First-principles data

Formula; Space group; Theory; Result
CrZr3S8; R-3m; r²SCAN+rVV10; formation energy per atom -1.47 eV/atom
CaMgSi; P-62m; r2SCAN; E(VB) − E(VB−1) 0.11 eV
intermetallic Th₆RuSn₂; P6̄2m, no. 189; r2SCAN; "mean Bader atomic volume of thorium 28.5 Å3; mean Bader atomic volume of ruthenium 25.9 Å3; mean Bader atomic volume of tin 32.5 Å3"
NaMnPuCl₆ (sodium manganese plutonium chloride); P3̄1c, no. 163; r²SCAN+U+rVV10; "magnitude of the spin contribution to the manganese magnetic moment in the presence of SOC 4.49 μ_B; magnitude of the spin contribution to the plutonium magnetic moment in the presence of SOC 4.54 μ_B"
NaSc₂PaO₆ (sodium scandium protactinium oxide); R3, no. 146; HSE06; "calculated smallest direct band-gap energy E_g,dir 5.21 eV; calculated E_gap with SO coupling 5.01 eV; calculated lowest direct energy gap with spin–orbit effects 5.02 eV"
C₈H₁₄; P2₁/c, no. 14; r²SCAN+rVV10; minimum C–H interatomic distance 1.08 Å
Ni₃Ti₂Te₃O₁₆; Cm, no. 8; r²SCAN+U; "m*_DOS (electrons) 0.79 m0; CB effective density of states at 300 K 1.8e+19 cm^-3; E(next same-spin CB) − E(lowest CB) 0.39 eV; hole effective mass m_p* 3.6 m0; hole DOS mass m_dh 6.4 m0; VB effective density of states at 300 K 4.1e+20 cm^-3"
ZnIn2TeS3; P1; r²SCAN with spin–orbit coupling; "spin splitting of the valence band 9 meV; valence-band spin-splitting constant 0.27 eV Å; spin-splitting energy ΔE (CB) 7 meV; spin-splitting parameter α of the conduction band 0.39 eV Å"
Sr₅Ga₂Sb (strontium gallium antimonide); I4/mcm, no. 140; r2SCAN; "plasma energy ħω_p 1.72 eV; Fermi-surface rms average of v_F 3.22 ×10⁵ m/s; product of resistivity and mean free path 58.6 ×10⁻¹⁶ Ω m²; smallest intraband plasma frequency 1.47 eV; largest principal value of ω_p 1.83 eV; ρ_0λ along the best axis 50.6 ×10⁻¹⁶ Ω m²"
Rb₆AsP; P6̄m2, no. 187; r²SCAN+rVV10; "avg. Bader charge (Rb) 0.66 e; avg. Bader charge (As) -1.98 e; avg. Bader charge (P) -2.00 e"
PbGaBrCl4; C2/m; r²SCAN+rVV10 shifted to the HSE06 gap; "direct optical absorption onset E_onset at 1 μm⁻¹ 4.47 eV; calculated absorption onset energy minus bandgap 0.04 eV; direct optical absorption onset E_onset at 10 μm⁻¹ 4.89 eV; 589 nm absorption coefficient due to k-conserving transitions 0.00 per μm; ideal solar conversion efficiency of a 0.5 micron thick PV cell without phonon-assisted absorption 0.0 %"
RhSi₄ (rhodium silicide); P3₁21, no. 152; r2SCAN; "σ_abs/V for a small spherical nanoparticle in water at λ = 400–700 nm 7.1 μm²/μm³; σ_abs/V for a small spherical nanoparticle in water at λ = 700–1350 nm 3.1 μm²/μm³"
RbZnIn2Br5; I4/mcm; r²SCAN+rVV10; conduction-band effective mass 0.64 m0
Mg2ZrS4; Cmcm; r2SCAN; bulk modulus 80 GPa
Sr₄P₂Se; Fd3̄m, no. 227; r²SCAN+rVV10; "number of 3p electrons per phosphorus atom in filled states 5.0; occupied P 3p band center relative to the valence band maximum -0.50 eV; number of 4p electrons per selenium atom in filled states 5.5; occupied Se 4p band center relative to the valence band maximum -1.72 eV"
Ni14IrGe; Amm2; r2SCAN; g(E_F) 1.08 per eV per atom
TlNO2; P3121; r2SCAN; "number of 6s electrons per thallium atom in filled states 1.9; occupied Tl 6s band center relative to the valence band maximum -3.48 eV; number of 6p electrons per thallium atom in filled states 0.6; occupied Tl 6p band center relative to the valence band maximum -3.89 eV; number of 2p electrons per nitrogen atom in filled states 2.5; occupied N 2p band center relative to the valence band maximum -6.29 eV"
Tl₂UPuO₆ (thallium uranium plutonium oxide); Fm3̄m, no. 225; r2SCAN; "minimum U–O interatomic distance 2.09 Å; minimum Pu–O interatomic distance 2.24 Å; minimum Tl–O interatomic distance 3.06 Å"
CsKSeO₃; P3̄m1, no. 164; r2SCAN; "zz component of the O electric-field-gradient tensor in its principal axis system 13.5 ×10²¹ V/m²; (V_xx − V_yy)/V_zz at the O site 0.05; O NQCC (absolute value) 8.38 MHz; highest NQR transition frequency for O 2.51 MHz"
BaZr₂F₁₁ (barium zirconium fluoride); Ibam, no. 72; r2SCAN; cell volume per atom 17.9 Å^3/atom
intermetallic V₆CrFe; Cmmm, no. 65; r2SCAN; "d(log moment)/d(log volume) 5.43; bulk modulus 162 GPa"
TlAgTiF6; P3; r2SCAN; "avg. Bader charge (Tl) 0.94 e; avg. Bader charge (Ag) 0.82 e; avg. Bader charge (Ti) 2.53 e; avg. Bader charge (F) -0.71 e"
ZnFeSn2O6; P1; r²SCAN+U; magnitude of the spin contribution to the iron magnetic moment in the presence of SOC 3.41 μ_B
Pd₄SbAs; Cmc2₁, no. 36; r2SCAN; "spectral extent of optical hyperbolicity 0.00 eV; mean interband ε″ (800–2500 nm) 50"